DFT results

compound	symmetry	system	method	result
Ba1 K1 O6 Ru2	Pmmm, orthorhombic	-	PBEsol+DMFT	computed band gap 0.00 eV
Al1 As3 Ga7 N5	P3m1, trigonal	(0001) plane strained biaxially by -4.5%	SOGGA	density of states within about 0.4 eV of the Fermi level 0.153 states/eV per atom; energy relative to the unstrained cell 49.25 meV/atom; mean in-plane stress, positive in tension -12.19 GPa
TiSiC2	P3m1	-1% uniaxial strain along [0001]	DFT-PBEsol	volume 11.4 Å³/atom
CTiV	P-3m1	2 + 2 superlattice	DFT-PBEsol	volume 11.6 Å³/atom